compound, space group, case, method, remark, result
(010)-oriented BaCuTe2O7 surface, No. 40, "terminated by a half-occupied layer of O, with O beneath", r2SCAN meta-GGA, -, outer atoms move out from slab middle (O) 0.28 Å
bixbyite In2O3, No. 206, Hf-vacancy pair (Hf_In–Vac_In), HSE06 hybrid DFT, the host may rearrange around Hf_In–v_In(+1), net spin moment (charge +1) 1 μB
SrCa3Hf4O12, No. 6, vacant Sr site, r²SCAN with HSE06 band edges, further charges may be stable, zero phonon line (electron capture at charge -1) 4.71 eV; relaxation energy (electron capture at charge -1) 1.29 eV; mean phonon energy (electron capture at charge -1) 50 meV; lower bound on the Huang Rhys factor (electron capture at charge -1) 25.5; classical barrier to nonradiative capture (electron capture at charge -1) 2.28 eV; emission peak if radiative (electron capture at charge -1) 3.42 eV
(101)-oriented EuPd2Sb2 surface, No. 129, "terminated by a half-occupied layer of Eu, with PdSb beneath", r2SCAN meta-GGA, -, tensile surface stress averaged over directions 1.0 N/m